Simulation summary

Formula, Case, Functional, "d_min(Cr–F), q = +2 [angstrom]"
alpha-AlF3, Cr at an interstitial site (Cr_i), r2SCAN, 1.97